DFT results

We ran rVV10 on rhombohedral Pt3TeS4Se (R3, no. 146) and found that its formation energy from the elements is -0.41 eV per atom. We ran DFT-PBEsol on orthorhombic BaIr (Pnma, no. 62) and found that its average DOS within approximately ±0.4 eV of the Fermi level is 0.599 states/eV per atom. When neutral antisite B on the Al sublattice (site 1 of 2) in triclinic InAl2B2As5 (P1, no. 1) (30-atom supercell, referenced to the pure elements) is calculated with DFT-HSE06 (remark: doubtful: it includes the strain energy of another functional's geometry), the defect formation energy is 1.81 eV. When a (010) slab of monoclinic FeIr4Rh3 (C2/m, no. 12) (thickness t = 6.7 Å) is calculated with DFT-r2SCAN, the surface formation energy is 2.80 J m⁻². We ran DFT-r2SCAN on substitutional Si on the Sb site (7-fold site) in monoclinic Ba2SrSn2Sb4 (C2/m, no. 12) (sublattice concentration 1/16) and found that its a is 16.82 Å, its b-axis lattice constant is 5.226 Å, its c is 7.677 Å, its mean dopant–neighbour distance over the 7 closest atoms is 3.199 Å and its change in average atomic volume is -1.404 %. When Mn2Co (I41/amd) is calculated with DFT-PBEsol (remark: not the ground state; doubtful), the a is 3.467 Å, the c is 20.79 Å, the mass density is 8.975 g/cc, the average nearest-neighbour interatomic distance is 2.415 Å and the minimum distance between any two atoms is 2.405 Å. We ran MACE-MPA-0 (machine-learned potential) on tetragonal Ba4Mg3Ag (P4/mmm, no. 123) and found that its minimum optical phonon frequency ω_min at the Γ point (imaginary modes negative) is 32.34 cm⁻¹. When trigonal Nb3WSi2C6 (P3m1, no. 156) is calculated with HSEsol, the average DOS within approximately ±0.4 eV of the Fermi level is 0.304 states/eV per atom. When a (10-11) slab of rhombohedral Ta7Ir6 (R-3m, no. 166) (thickness t = 13.4 Å) is calculated with HSE03, the WF is 4.50 eV. When rhombohedral Mg4Au3In (R-3m, no. 166) is calculated with vdW-DF-C09, the theoretical Eg is 0.00 eV. We ran r²SCAN+SOC on a (100) slab of tetragonal BaIrRhP2 (I-4m2, no. 119) (thickness t = 3.9 Å) (remark: doubtful: it includes the strain energy of another functional's geometry) and found that its surface formation energy is 1.13 J m⁻². We ran vdW-DF2 on substitutional Cu on the Cd site (site 2 of 2) in monoclinic Be2Cd2Zn3S7 (Cm, no. 8) (sublattice concentration 1/6) (remark: doubtful: the moment doesn't fit the electron count, so bands are partly filled on this k-mesh) and found that its theoretical maximum bandgap in the neighbourhood of the Fermi energy is 1.895 eV and its theoretical gap between the highest occupied and lowest unoccupied levels is 0.000 eV. When substitutional Pb on the Bi site in orthorhombic LaSc2BiO6 (Pmm2, no. 25) (sublattice concentration 1/4) is calculated with DFT-HSE06 (remark: doubtful: it includes the strain energy of another functional's geometry), the energy of substitution is 2.07 eV. We ran DFT-PBEsol on substitutional Au on the Cu site (site 3 of 4) in tetragonal Rh2PdCu9 (P4/mmm, no. 123) (sublattice concentration 1/36) and found that its energy of substitution is 0.17 eV. We ran DFT-HSE06 on Br substituting for Se in RbPt2Se3 (R-3m) (1 in 12) and found that its theoretical maximum bandgap in the neighbourhood of the Fermi energy is 0.691 eV and its theoretical gap between the highest occupied and lowest unoccupied levels is 0.000 eV. We ran r²SCAN+SOC on neutral antisite Rh on the In sublattice in orthorhombic Rh2InP (Pmmn, no. 59) (32-atom supercell, referenced to the pure elements) (remark: doubtful: it includes the strain energy of another functional's geometry) and found that its defect formation energy is 2.36 eV. When a (100) slab of tetragonal VPd7 (I4/mmm, no. 139) (thickness t = 5.8 Å) is calculated with DFT-PBEsol, the WF is 4.96 eV. When a (100) slab of monoclinic Ir2Co (C2/m, no. 12) (thickness t = 9.3 Å) is calculated with DFT-HSE06, the theoretical Eg is 0.00 eV. We ran DFT-r2SCAN on a neutral Mo vacancy (site 2 of 2) in trigonal TiMoSiC3 (P3m1, no. 156) (supercell of 48 atoms) and found that its mean outward displacement of first-shell atoms from the defect site is 0.149 Å and its maximum host-atom displacement is 0.246 Å. When a (010) slab of orthorhombic K2PdS2 (Cmc2_1, no. 36) (thickness t = 17.2 Å) is calculated with DFT-r2SCAN, the ionisation energy is 3.22 eV. We ran HISS on Ti2MoMn3 (P4/mmm) and found that its theoretical Eg is 0.00 eV. We ran GLLB-SC on trigonal SnPbGeBr6 (P312, no. 149) and found that its mh* (harmonic average over directions) is 1.005 mₑ. We ran r²SCAN+rVV10 on a (100) slab of tetragonal CaNi2SiAs (I4mm, no. 107) (thickness t = 6.0 Å) (remark: doubtful: it includes the strain energy of another functional's geometry) and found that its surface formation energy is 1.50 J m⁻². When a sheet of TlF (Pbcm) (2 layers) is calculated with r²SCAN+rVV10, the ionisation energy is 5.93 eV.